With r²SCAN + spin-orbit coupling, we obtain for Co1 Ir1 Ta1 (space group P6_3/mmc, no. 194) an anisotropy constant K of 1.79 MJ/m³ and a MCA energy of 0.46 meV per magnetic atom.
With r²SCAN + spin-orbit coupling, we obtain for Ti2NbFe3 (space group P4/mmm) an anisotropy constant K of -0.20 MJ/m³ and a MCA energy of -0.035 meV per magnetic atom.
Calculations on Fe2Rh (space group I4/mmm) with r²SCAN + spin-orbit coupling yield an anisotropy constant K of 0.090 MJ/m³, a MCA energy of 0.011 meV per magnetic atom, a magnetic anisotropy field HK of 0.11 T, a magnetic hardness parameter of 0.16 and a theoretical maximum energy product of 171 kJ/m³.
Calculations on Sc4Co2RuGa (space group R-3m) with r²SCAN + spin-orbit coupling yield an anisotropy constant K of 0.10 MJ/m³ and a MCA energy of 0.044 meV per magnetic atom.
Calculations on Al5 Fe1 Rh4 (space group P4/mmm, no. 123) with r²SCAN + spin-orbit coupling yield an anisotropy constant K of 0.017 MJ/m³ and a MCA energy of 0.014 meV per magnetic atom.
Calculations on Co2 Cr1 (space group Cmcm, no. 63) with r²SCAN + spin-orbit coupling yield an anisotropy constant K of 0.63 MJ/m³, a MCA energy of 0.045 meV per magnetic atom, a magnetic anisotropy field HK of 1.5 T, a magnetic hardness parameter of 0.83 and a theoretical maximum energy product of 229 kJ/m³.
Calculations on MnCo4Ni8 (space group C2/m) with r²SCAN + spin-orbit coupling yield an anisotropy constant K of 0.46 MJ/m³, a MCA energy of 0.031 meV per magnetic atom, a magnetic anisotropy field HK of 0.84 T, a magnetic hardness parameter of 0.56 and a theoretical maximum energy product of 369 kJ/m³.
Calculations on Ni9 Ti2 Zn1 (space group P4/mmm, no. 123) with r²SCAN + spin-orbit coupling yield an anisotropy constant K of 0.028 MJ/m³ and a MCA energy of 0.0048 meV per magnetic atom.
With r²SCAN + spin-orbit coupling, we obtain for Ir1 Rh1 V2 (space group P4/mmm, no. 123) an anisotropy constant K of 0.24 MJ/m³ and a MCA energy of 0.040 meV per magnetic atom.
With r²SCAN + spin-orbit coupling, we obtain for Co2 Ni3 Ti4 (space group C2/m, no. 12) an anisotropy constant K of 0.093 MJ/m³ and a MCA energy of 0.023 meV per magnetic atom.
With r²SCAN + spin-orbit coupling, we obtain for Cr1 Fe1 Rh6 (space group P4/mmm, no. 123) an anisotropy constant K of -0.44 MJ/m³ and a MCA energy of -0.15 meV per magnetic atom.
With r²SCAN + spin-orbit coupling, we obtain for Hf3Zr3FeAl2 (space group P-62m) an anisotropy constant K of 0.79 MJ/m³ and a MCA energy of 0.89 meV per magnetic atom.
Calculations on FeCu3 (space group P4/mmm) with r²SCAN + spin-orbit coupling yield an anisotropy constant K of 0.47 MJ/m³ and a MCA energy of 0.14 meV per magnetic atom.
With r²SCAN + spin-orbit coupling, we obtain for Cr2 Ge1 S6 Sc1 (space group R3, no. 146) an anisotropy constant K of -0.0027 MJ/m³ and a MCA energy of -0.0016 meV per magnetic atom.
With r²SCAN + spin-orbit coupling, we obtain for Cr1 V4 (space group R-3m, no. 166) an anisotropy constant K of -0.039 MJ/m³ and a MCA energy of -0.0032 meV per magnetic atom.
With r²SCAN + spin-orbit coupling, we obtain for Mn1 Pt1 Rh2 (space group P4/mmm, no. 123) an anisotropy constant K of 0.76 MJ/m³ and a MCA energy of 0.27 meV per magnetic atom.
Calculations on szmikite (MnSO4·H2O) with r²SCAN + spin-orbit coupling yield an anisotropy constant K of 0.020 MJ/m³.
With r²SCAN + spin-orbit coupling, we obtain for Co1 Ga1 Ni1 Sc1 (space group F-43m, no. 216) an anisotropy constant K of -0.22 MJ/m³ and a MCA energy of -0.074 meV per magnetic atom.
Calculations on Al1 Mn1 V1 (space group P4/nmm, no. 129) with r²SCAN + spin-orbit coupling yield an anisotropy constant K of 0.071 MJ/m³ and a MCA energy of 0.0092 meV per magnetic atom.
Calculations on Y2Co3NiAs4 (space group P-4m2) with r²SCAN + spin-orbit coupling yield an anisotropy constant K of -0.016 MJ/m³ and a MCA energy of -0.016 meV per magnetic atom.
Calculations on MgV2O4 (space group P-1) with r²SCAN + spin-orbit coupling yield an anisotropy constant K of 0.21 MJ/m³ and a MCA energy of 0.049 meV per magnetic atom.
Calculations on Co1 Ga3 (space group Cmcm, no. 63) with r²SCAN + spin-orbit coupling yield an anisotropy constant K of 0.0037 MJ/m³ and a MCA energy of 0.0013 meV per magnetic atom.
With r²SCAN + spin-orbit coupling, we obtain for C1 K2 Mn3 O11 V2 (space group P6_3/m, no. 176) an anisotropy constant K of 0.045 MJ/m³ and a MCA energy of 0.024 meV per magnetic atom.
With r²SCAN + spin-orbit coupling, we obtain for ordered CoGa0.5Al0.5 (space group P4/mmm, no. 123) an anisotropy constant K of 0.15 MJ/m³ and a MCA energy of 0.022 meV per magnetic atom.